Calculated properties

Ta3ZrTi2N6 (P4/mmm) | r2SCAN | crystallographic density Dx: 10.70 g/cc | average nearest-neighbor distance: 2.133 Å | lattice parameter a: 3.107 Å | unit-cell parameter c: 13.08 Å | mean bond length between the Ta site and its 6 nearest neighbours: 2.191 Å
LuZrPd2Sb2 (P-3m1) | r2SCAN | min. optical phonon freq. at Γ (imag. as negative): -66.73 cm^-1
AlIn (C2/m, No. 12) | PBEsol | crystallographic density Dx: 5.555 g/cc | average nearest-neighbor distance: 3.064 Å | lattice parameter a: 5.225 Å | b lattice parameter: 3.203 Å | unit-cell parameter c: 5.270 Å | lattice angle β of the conventional cell: 106.0 degrees
CIN (R3m, No. 160), under an applied pressure of 2 GPa | HSE06+D3 | V/N: 23 Å3/atom
BeCsBr2Cl (Cmc2_1, No. 36) | PBEsol | average ε∞: 2.857 | polarization-averaged long-wavelength refractive index: 1.690
AlZr2Hf (I4/mmm, No. 139) | HISS+SOC | theoretical bandgap energy: 0.0 eV
AgHg2GaSe4 (I-42m) | SevenNet-l3i5 (machine-learned potential) | min. optical phonon freq. at Γ (imag. as negative): 22.57 cm^-1
TiIrHgAl (F-43m) | vdW-DF-cx | V/N: 16 Å3/atom
W2GaCuO6 (R3, No. 146), under biaxial strain of -0.8% in the (0001) plane | PBEsol | D(E) averaged from about 0.2 eV below to about 0.2 eV above EF: 0.489 states/eV per atom | ΔE vs. the undeformed cell: 1.307 meV per atom | direction-averaged in-plane stress σip (positive for tension): -2.635 GPa
Ca2SrBaSb2O (I4mm, No. 107) | SevenNet-0 (machine-learned potential) | heat of formation: -1.7 eV per atom
D022 Pt3V, under biaxial strain of +3% in the (100) plane | MACE-MPA-0 (machine-learned potential) (remark: without LO-TO splitting) | top zone-centre optical mode: 163 cm^-1
Pt3K2Se4 (Fmmm, No. 69) | WC | heat of formation: -0.6 eV per atom
AlGa2AsSb2 (P3m1, No. 156) | PBEsol (remark: without LO-TO splitting) | top zone-centre optical mode: 326 cm^-1
VTi2WC4 (R3m, No. 160) | HSE06 | theoretical bandgap energy: 0.0 eV
TaFePbSrO6 (F-43m, No. 216) | r2SCAN (remark: not the ground state; without LO-TO splitting) | top zone-centre optical mode: 846 cm^-1
Cd2K2OSe2 (C2/m, No. 12), +3% (010) biaxial strain, out-of-plane dimension fixed | SevenNet-0 (machine-learned potential) | ΔE vs. the undeformed cell: 6.991 meV per atom | direction-averaged in-plane stress σip (positive for tension): 1.271 GPa
Cs2K3NaH4Cl2 (C2) | PET-MAD-S 1.6+D3(BJ) (machine-learned potential) | heat of formation: -0.9 eV per atom
Ge3Se (Cmcm, No. 63) | r2SCAN | crystallographic density Dx: 5.979 g/cc | average nearest-neighbor distance: 2.658 Å | lattice parameter a: 3.415 Å | b lattice parameter: 9.963 Å | unit-cell parameter c: 9.692 Å | first-shell ⟨d⟩ at the Ge site: 3.080 Å
InSnRbF6 (P1, No. 1) | r2SCAN (remark: doubtful) | speed of sound (shear waves, polycrystal): 1.570 km/s | Debye temperature from elastic wave velocities: 200.6 K
W3Ta2C5 (P-6m2) | PBEsol | V/N: 11 Å3/atom
Fe2BiSbO8 (Immm) | PBEsol (remark: not the ground state) | net spin moment: 0.4 μB per atom
HgCu2Zr (Fm-3m, No. 225), at the lattice parameters of ZrCu2Zn | PBEsol+SOC | D(E) averaged from about 0.2 eV below to about 0.2 eV above EF: 0.304 states/eV per atom | average vF: 5.576 10⁵ m/s
VGdO4 (P4/nbm, No. 125), uniaxially strained by -2% along [110] | PBEsol | lattice parameter a: 5.443 Å | unit-cell parameter c: 4.765 Å | crystallographic density Dx: 6.407 g/cc | average nearest-neighbor distance: 1.835 Å | minimum distance from Gd to its nearest neighbors: 2.363 Å | distance from Gd to its farthest first-shell neighbor: 2.393 Å; vs expt.: unstrained VGdO4 (zircon, I41/amd): density 5.48 g/cm³ (single crystal)
NbS2 (P4_2/mnm, No. 136), under an applied pressure of 2.5 GPa | PBEsol | V/N: 19 Å3/atom
ZnAgCaSi2 (I-4m2, No. 119), under biaxial strain of +1.5% in the (001) plane | HSE06 | D(E) averaged from about 0.2 eV below to about 0.2 eV above EF: 0.158 states/eV per atom | ΔE vs. the undeformed cell: 4.009 meV per atom | direction-averaged in-plane stress σip (positive for tension): 2.139 GPa
RbLaSe2 (P-3m1) | evGW@r2SCAN | theoretical bandgap energy: 4.1 eV
Ga2Cu2Te3Se (C2, No. 5) | r2SCAN | crystallographic density Dx: 5.838 g/cc | average nearest-neighbor distance: 2.490 Å | lattice parameter a: 13.15 Å | b lattice parameter: 5.935 Å | unit-cell parameter c: 5.926 Å | lattice angle β of the conventional cell: 116.4 degrees
Ga3In2P2As3 (Imm2, No. 44), under biaxial strain of -2% in the (001) plane | HSE06 (remark: without LO-TO splitting) | top zone-centre optical mode: 366 cm^-1
Sr2PbSnO6 (P21/c) | vdW-DF-C09 | theoretical lowest direct band-gap energy E_dir: 1.298 eV
NbTa5 (P4/mmm, No. 123) | MACE-MPA-0 (machine-learned potential) | elastic stiffness constant C44: 26.93 GPa | Voigt-Reuss-Hill Poisson ratio ν_VRH: 0.427 | aggregate compressional wave velocity VP: 3.929 km/s | speed of sound (shear waves, polycrystal): 1.405 km/s | Debye temperature from elastic wave velocities: 180.3 K
Ag2PtPd3S6 (P-3m1, No. 164) | LMBJ (remark: doubtful) | harmonic average of the effective mass of holes over crystal directions: 1.707 m0
Y2C electride (R-3m, No. 166), under biaxial strain of -0.8% in the (0001) plane | HSE12s (remark: without LO-TO splitting) | top zone-centre optical mode: 415 cm^-1